First-principles data

## NaCdSbS3 (1 1 0) (C2/c, No. 15), slab thickness = 8.5 Å
SOGGA results
ionization energy: 4.70 eV

## Ga2GeSe (1 1 0) (I-42d, No. 122), slab thickness = 4.0 Å
DFT-PBEsol results
ionization energy: 5.23 eV